crystal & symmetry & case & method & remark & strain normal to the (001) plane [%] \\
\hline
tetragonal Ba$_2$ZrTiO$_6$ (barium zirconium titanium oxide) & No. 123 & (001)-plane biaxial strain: +1% & GGA-PBE & - & -0.620 \\
Hf3TiN4 & I4/mmm & +1.2% biaxial strain in the (001) plane & GGA-PBE & - & -0.474 \\
tetragonal ordered Sc$_{0.8}$In$_{0.2}$N & No. 139 & (001)-plane biaxial strain: -0.75% & GGA-PBE & - & 0.524 \\
tetragonal Nb-Mo-Co compound Nb$_3$MoCo$_{12}$ & No. 123 & (001)-plane biaxial strain: +2% & GGA-PBE & - & -1.797 \\
tetragonal Ba$_2$TiSnO$_6$ (barium titanium tin oxide) & No. 123 & (001)-plane biaxial strain: +1% & GGA-PBE & - & -0.656 \\
tetragonal Zr$_2$TiMoN$_4$ (zirconium titanium molybdenum nitride) & No. 119 & (001)-plane biaxial strain: -1% & r2SCAN meta-GGA & - & 0.431 \\
BaCaF4 & P4/mmm & +3% biaxial strain in the (001) plane & r2SCAN meta-GGA & - & -2.052 \\
tetragonal KLaMg$_2$O$_4$ (potassium lanthanum magnesium oxide) & No. 123 & (001)-plane biaxial strain: +3% & GGA-PBEsol & - & -0.990 \\
Hf3VCN3 & I4mm & +1% biaxial strain in the (001) plane & GGA-PBE & doubtful & -0.518 \\
defect chalcopyrite Ga$_2$HgS$_4$ & - & (001)-plane biaxial strain: +1.5% & GGA-PBEsol & - & -1.725 \\
tetragonal ordered Hg$_{0.75}$Zn$_{0.25}$Te & No. 115 & (001)-plane biaxial strain: +2.4% & DFT-LDA & - & -3.372 \\
tetragonal Li$_6$SiWTe$_8$ & No. 111 & (001)-plane biaxial strain: -1.6% & GGA-PBE & - & 0.442 \\
tetragonal ordered Ge$_{0.5}$Si$_{2.5}$N$_4$ & No. 82 & (001)-plane biaxial strain: +3% & GGA-PBEsol & - & -3.243 \\
tetragonal LaPd$_2$As$_2$ (lanthanum palladium arsenide) & No. 139 & (001)-plane biaxial strain: +3% & r2SCAN meta-GGA & - & -3.460 \\
tetragonal Ag-Co-Al compound AgCoAl & No. 107 & (001)-plane biaxial strain: +3% & GGA-PBEsol & - & -3.916 \\
tetragonal Pb$_2$AlNbO$_6$ (lead aluminum niobium oxide) & No. 123 & (001)-plane biaxial strain: -1% & GGA-PBE & - & 0.900 \\